First-principles data

With DFT-PBEsol, we obtain for Ba2AuCuP2 (P-6m2) a bulk modulus B0 of 68 GPa.
With DFT-r2SCAN, we obtain for HfTiSi2O8 (I-4m2) a ΔHf of -3.2 eV per atom.